First-principles data

Ga4Y4O11 (space group P1), temperature: 300, grain: 20, mass of: Ga, mass: 27.0 / Boltzmann equation in r²SCAN, with Ga's mass set to 27 / relative coherence contribution to the lattice thermal conductivity at 300 K (BTE, r2SCAN, one element's mass changed) 22.92 % / four-phonon contribution to the total scattering rate of heat-carrying phonons at 300 K with one element's mass modified (BTE, r2SCAN) 8.4 % / mean free path above which phonons carry half of the heat at 300 K (Boltzmann transport equation, r²SCAN, altered mass for one element) 26.5 nm / BTE-calculated LTC along the a axis at 300 K using r2SCAN with one element assigned a different mass 3.37 W m⁻¹ K⁻¹ / phonon thermal conductivity along the b axis at T = 300 K from r²SCAN Boltzmann transport calculations with the mass of one atomic species modified 3.15 W m⁻¹ K⁻¹ / c-axis lattice thermal conductivity at 300 K from the Boltzmann transport equation in r2SCAN with the atomic mass of one element altered 3.58 W m⁻¹ K⁻¹
Sc2Si2O7 (space group P21/c) / G₀W₀@r²SCAN / calculated min. direct gap (G0W0, incl. SOC) 8.26 eV / calculated G₀W₀+SOC gap difference Eg(direct) − Eg(fundamental) 0.21 eV
Heusler AlZrPd2, (110) face / r²SCAN / E_surf 1.5 J/m2
Zn2Cu6Ge (space group P-1), (210) face / GGA-PBEsol / E_surf 1.3 J/m2